formula & system & functional & remark & result \\
\hline
H_i near the o-HfO2(100)/a-Al2O3 interface & 1.5 Å into the orthorhombic HfO2 from interface 1, bonded to 1 Hf + 1 O at charge +1, bonded to 2 Hf at charge -1 & hybrid DFT (HSE06) & one site in one model & net spin moment (charge state -1) 0.00 μB; length of the H atom's shortest bond, to Hf (charge state -1) 1.955 Å; intrinsic atomic orbital (IAO) charge of the H atom (charge state -1) -0.25 e \\
O vacancy with added 2 H near the interface of La-doped HfO2/SiO2 on Si(001) & at 0.2 Å from interface 2 into a-HfO2 (first SiO2/a-HfO2 interface) & hybrid DFT (HSE06) & one site in one model & net spin moment (charge state 0) 0.00 μB \\
oxygen vacancy with an added hydrogen atom near the interface of Al2O3 deposited on cation-terminated In0.5Ga0.5As(001) & In0.5Ga0.5As side, 0.1 Å from interface 1, i.e. the upper (001) face of In0.5Ga0.5As with cation termination meeting Al2O3 & hybrid DFT (HSE06) & one site in one model; the passivant doesn't stay bonded at the defect & net spin moment (charge state +3) 0.00 μB; length of the H atom's shortest bond, to O (charge state +3) 0.965 Å; intrinsic atomic orbital (IAO) charge of the H atom (charge state +3) 0.40 e \\
isolated Br atom on free-standing pristine single-layer 1H-WSe2 & at the transition state for permeation & rev-vdW-DF2 on r2SCAN+rVV10 geometries & bonds of the sheet break open; new bonds form within the sheet & net spin moment 1 μB; size of the largest atomic moment that opposes the main one (in its PAW sphere) 0.10 μB; size of the largest atomic moment (in its PAW sphere) 0.24 μB \\
O-vacancy defect near the HfO2(100) (orthorhombic)/SiO2 (amorphous) interface & 1.8 Å inside o-HfO2 from interface #1, site with 3 Hf neighbours & hybrid DFT (HSE06) & one site in one model; the defect moves or rebonds away from this site & net spin moment (charge state +2) 0.00 μB; shortest distance across the vacancy, Hf-Hf (charge state +2) 3.38 Å \\
O_i near the interfaces of Hf0.5Zr0.5O2 with a SiO2 interlayer on Si(001) & SiO2 on the lower Si(001) face, interface 4, 0.1 Å into the Si, bonded to 2 Si for q = 0, to 2 Si for q = -2 & hybrid DFT (HSE06) & one site in one model; its depth differs with its charge & net spin moment (charge state -2) 0.00 μB; length of the O atom's shortest bond, to Si (charge state -2) 1.564 Å; intrinsic atomic orbital (IAO) charge of the O atom (charge state -2) -0.95 e \\
interstitially incorporated C close to where the Al2O3 film meets the 4H-SiC(0001) substrate & a-Al2O3/4H-SiC(000-1) C-face, interface 2, 4.4 Å into the a-Al2O3, q = +2: 1 Al + 2 O neighbours, q = -2: 3 Al + 1 O neighbours & hybrid DFT (HSE06) & one site in one model & net spin moment (charge state +2) 0.00 μB; length of the C atom's shortest bond, to O (charge state +2) 1.256 Å; intrinsic atomic orbital (IAO) charge of the C atom (charge state +2) 0.31 e \\
C-for-Si substitution in the near-interface region of SiO2 on polar-oriented 4H-SiC & a-SiO2/4H-SiC(000-1) C-face, interface 2, 5.2 Å into the a-SiO2, site bonded to 4 O & hybrid DFT (HSE06) & one site in one model & net spin moment (charge state +1) 1 μB; length of the C atom's shortest bond, to O (charge state +1) 1.273 Å; intrinsic atomic orbital (IAO) charge of the C atom (charge state +1) 0.84 e; largest Hirshfeld spin of one atom, on O (charge state +1) 0.87 μB \\
one N atom on free-standing graphene with a six-atom hole (one ring) whose 6 rim atoms are replaced by O & at its deepest site & rev-vdW-DF2 on r2SCAN+rVV10 geometries & bonds of the sheet break open; new bonds form within the sheet & net spin moment 1 μB \\
interstitial O atom in the vicinity of the a-HfO2/a-InGa3Zn2O8 interface & 4.1 Å deep in the a-HfO2 layer measured from interface 2, with bonds to 2 Hf and 1 O when charged 0, and to 5 Hf when charged -2 & hybrid DFT (HSE06) & one site in one model & net spin moment (charge state 0) 0.00 μB; length of the O atom's shortest bond, to O (charge state 0) 1.444 Å; intrinsic atomic orbital (IAO) charge of the O atom (charge state 0) -0.39 e \\
Si vacancy near the interface of nitrided SiO2 on Si0.75Ge0.25(110) strained to Si & 2.7 angstroms inside the Si0.75Ge0.25 from interface 1, at a site with 2 Ge and 2 Si bonds & hybrid DFT (HSE06) & one site in one model; the defect moves or rebonds away from this site; its rebonding leaves an atom further out short of a bond & net spin moment (charge state 0) 0.00 μB; shortest distance across the vacancy, Si-Ge (charge state 0) 2.40 Å \\
an O vacancy with added H and F near the interface of amorphous SiO2 on amorphous InGaZnO4 & 1.6 Å into the amorphous SiO2 from interface 1 & hybrid DFT (HSE06) & one site in one model & net spin moment (charge state +2) 0.00 μB \\
an adatom of Ti on free-standing monolayer WSe2 (2H) under 2% biaxial compression & - & hybrid DFT (HSE06) & the same atoms are lower as another defect; such sites, shapes and spins missed their lab check & net spin moment (charge -1) 5 μB; distance from the Ti atom to its nearest neighbour, Se (charge -1) 2.49 Å; height of the Ti atom above the sheet's outer atomic plane (charge -1) 1.60 Å; Bader charge of the Ti atom (charge -1) 0.78 e \\
vacant N site near the boundary between non-crystalline Al2O3 and non-crystalline Si3N4 & at a depth of 4.1 Å in amorphous Si3N4 from interface 2, 2-fold coordinated by Si & hybrid DFT (HSE06) & one site in one model & net spin moment (charge state 0) 1 μB; shortest distance across the vacancy, Si-Si (charge state 0) 2.50 Å; largest Hirshfeld spin of one atom, on Si (charge state 0) 0.54 μB \\
Se-for-N substitution at a threefold N bonded to two Al and one Ga, close to the interface between Si3N4 and the polar faces of Al0.25Ga0.75N & interface 2 (Si3N4 on N-polar Al0.25Ga0.75N(000-1)), 1.0 Å into the Al0.25Ga0.75N & hybrid DFT (HSE06) & one site in one model; its depth differs with its charge & net spin moment (charge state +2) 0.00 μB; length of the Se atom's shortest bond, to N (charge state +2) 1.910 Å; intrinsic atomic orbital (IAO) charge of the Se atom (charge state +2) 0.20 e \\
interstitial O near the interface of amorphous HfO2 on amorphous InGaZnO4 & 0.0 Å into the amorphous HfO2 from interface 1, bonded to 2 O at charge +2, bonded to 1 Ga + 1 Hf + 1 Zn at charge -2 & hybrid DFT (HSE06) & one site in one model; the defect moves or rebonds away from this site; its depth differs with its charge & net spin moment (charge state -2) 0.00 μB; length of the O atom's shortest bond, to Ga (charge state -2) 1.836 Å; intrinsic atomic orbital (IAO) charge of the O atom (charge state -2) -0.94 e \\